We ran r2SCAN on WC-type molybdenum mononitride and found that its density of states within about 0.2 eV of the Fermi level is 0.540 states/eV per atom and its mean Fermi velocity is 6.373 10⁵ m/s.

When the (11-20) face of ordered Ga<sub>0.5</sub>Al<sub>0.5</sub>P [P3m1, #156] (5.8-Å-thick slab) is calculated with PET-OMat-S (machine-learned potential), the surface energy is 0.78 J/m2.

We ran PET-MAD-S 1.6 (machine-learned potential) on the (010) face of ordered WSi<sub>1.5</sub>Ge<sub>0.5</sub> [Amm2, #38] (9.2-Å-thick slab) and found that its surface energy is 1.98 J/m2.

When the (11-20) surface of Sc2O3 [R3m] (8.5 Å film) is calculated with PBEsol, the electron affinity is 1.49 eV.

When phosphorus substituting for tellurium (P(Te)) (site 2 of 4) in NbWTe₄ [Cm] (1 out of 24) is calculated with PET-OMat-S (machine-learned potential) (remark: doubtful: it includes the strain energy of another functional's geometry), the substitution energy is 0.52 eV.

When a neutral missing Pt atom in Ir-Pt compound IrPt [R-3m, #166] (32-atom supercell) is calculated with LDA, the mean outward shift of the defect site's first shell of neighbours is -0.056 Å and the largest shift of a host atom is 0.100 Å.

We ran MACE-MPA-0 (machine-learned potential) on the rhenium cobalt silicide ReCoSi<sub>2</sub> [P2<sub>1</sub>, #4] and found that its volume is 12.4 Å³/atom.

When the tungsten molybdenum silicide WMo<sub>2</sub>Si<sub>6</sub> [Immm, #71] is calculated with PBEsol, the density of states within about 0.2 eV of the Fermi level is 0.084 states/eV per atom.

We ran PBE on a neutral Pb-on-Se antisite in Li4PbSe2I2 [P4/mmm] (36-atom cell) and found that its net spin moment of the cell is 1.998 μB and its largest spin moment on one atom is 0.851 μB.

We ran LDA on the (001) surface of ThGeO4 [I41/a] (11.5 Å film) and found that its calculated smallest direct gap is 3.768 eV.

We ran PBEsol on a (11-20) film of Ag (about 7 Å thick) (remark: doubtful: the k-mesh, or the interpolation on it, may be too coarse) and found that its density of states within about 0.2 eV of the Fermi level is 0.254 states/eV per atom.

When the (001) face of rocksalt lithium chloride (7.7-Å-thick slab) is calculated with PET-OMat-S (machine-learned potential), the surface energy is 0.13 J/m2.

When the Ag-In compound Ag<sub>5</sub>In<sub>3</sub> [P-3m1, #164] is calculated with PBE, the density of states within about 0.4 eV of the Fermi level is 0.325 states/eV per atom.

We ran PBEsol on the (11-20) surface of Si2CGe [P3m1] (6.8 Å film) and found that its electron affinity is 4.40 eV.

When a Bi-for-Ti substitution (site 2 of 2) in hafnium tungsten titanium oxide HfWTi<sub>2</sub>O<sub>8</sub> [Cmm2, #35] (1/4 substitution) is calculated with PBEsol (remark: doubtful), the density of states within about 0.4 eV of the Fermi level is 0.365 states/eV per atom.

We ran PBEsol on a F-for-O substitution (site 1 of 3) in ordered Mg<sub>0.4</sub>Zn<sub>0.6</sub>O [C2/m, #12] (1/15 substitution) (remark: doubtful: it includes the strain energy of another functional's geometry) and found that its substitution energy is 0.86 eV.

When the (100) face of orthorhombic magnesium silicon nitride [Pna2<sub>1</sub>, #33] (13.2-Å-thick slab) is calculated with TPSS, the electron affinity is 2.36 eV.

We ran PBE on MAX-phase Mo<sub>2</sub>GaC and found that its density of states within about 0.4 eV of the Fermi level is 0.595 states/eV per atom.

When a sheet of arsenious sulfide [P2<sub>1</sub>/c, #14] (1-layer-thick film) is calculated with HSE06@PBE, the electron affinity is 3.47 eV.

We ran PBE on Cd<sub>3</sub>STe<sub>2</sub> [I-4m2, #119] and found that its lattice constant a is 4.541 Å, its lattice constant c is 19.04 Å, its density is 5.282 g/cm³, its mean distance to the nearest neighbour is 2.739 Å and its shortest distance between two atoms is 2.634 Å.

When a sheet of ordered GaSe<sub>0.5</sub>S<sub>0.5</sub> [P-3m1, #164] (1-layer-thick film) is calculated with LDA (remark: doubtful), the electron affinity is 3.82 eV.

We ran PBEsol on the (001) face of palladium diphosphide [C2/c, #15] (7.5-Å-thick slab) and found that its work function is 4.97 eV.

We ran r2SCAN+rVV10 on the (11-20) face of Ni-Ag-Al compound NiAgAl<sub>2</sub> [R-3m, #166] (4.2-Å-thick slab) and found that its density of states within about 0.2 eV of the Fermi level is 0.665 states/eV per atom.

When the vanadium molybdenum telluride VMo<sub>3</sub>Te<sub>8</sub> [Pm, #6] is calculated with r2SCAN+D3(BJ), the lattice constant a is 6.358 Å, the lattice constant b is 3.505 Å and the lattice constant c is 13.44 Å.

We ran PBEsol on a vanadium-for-Nb substitution in hafnium zirconium niobium nitride Hf<sub>2</sub>Zr<sub>3</sub>NbN<sub>6</sub> [P3m1, #156] (1/4 substitution) and found that its density of states within about 0.4 eV of the Fermi level is 0.300 states/eV per atom.

We ran PBEsol on the (101) face of Pt-Pb compound PtPb<sub>4</sub> [P4/nbm, #125] (6.7-Å-thick slab) and found that its mean distance to the nearest neighbour is 2.769 Å, its distance between the film's outermost nuclei is 6.107 Å and its shortest distance between two atoms is 2.701 Å.

When the (10-10) face of barium tantalum sulfide BaTaS<sub>3</sub> [P6<sub>3</sub>/mmc, #194] (12.0-Å-thick slab) is calculated with PBE, the surface energy is 0.22 J/m2.

When a sheet of vanadyl molybdate [P4/n, #85] (2-layer slab) is calculated with vdW-DF-cx, the density of states within about 0.2 eV of the Fermi level is 0.137 states/eV per atom, the spin polarisation near the Fermi level is 33.58 % and the largest spin moment on one atom is 0.817 μB.

When a sheet of SnGeNBr is calculated with SCAN, the calculated band gap is 1.01 eV.

We ran LDA on the (11-20) surface of Si2GeSn [R3m] (4.1 Å film, hydrogen-capped) and found that its ionization energy is 5.10 eV.

When the (100) face of hafnium tin oxide HfSnO<sub>4</sub> [Cmmm, #65] (10.1-Å-thick slab) is calculated with PBE, the ionization energy is 7.23 eV.

We ran PBEsol on the (10-10) face of wurtzite cadmium monosulfide (3.6-Å-thick slab) and found that its surface energy is 0.32 J/m2.